DFT results

We ran r²SCAN on orthorhombic Sn2GaPd3 (#63) and found that its bare Drude plasma energy is 6.05 eV, its lowest principal unscreened plasma frequency is 5.50 eV, its energy of the lowest plasmon mode is 11.59 eV, its −ε′/ε″ (633 nm) is 0.82, its αs (opaque sample) is 32 % and its daylight transmission at 10 nm thickness is 34 %.